gas-phase CuClBr fragmenting into CuCl and atomic bromine by r2SCAN-D4//ωB97X-D3(BJ) (remark: not checked against measurements; the double hybrid and the other functionals disagree) → bond dissociation energy D_0 2.79 eV